Computed values

r²SCAN+U gives the (011) surface of Mn3(BO3)2 (Pnnm) a surface formation energy of 0.6 J m-2. DFT-r2SCAN gives a (103)-oriented Hf₅Ru₃ surface (P4/mmm) a surface formation energy of 2.3 J m-2.